Computed values

1. ZrCl4 on the bare palladium (111) surface, undissociated, 0.95 molecules/nm²: r²SCAN+rVV10 shortest bond from adsorbate Zr to surface Pd 2.78 Å, shortest bond from adsorbate Cl to surface Pd 2.41 Å, largest change in Zr-Cl bond length on adsorption 0.180 Å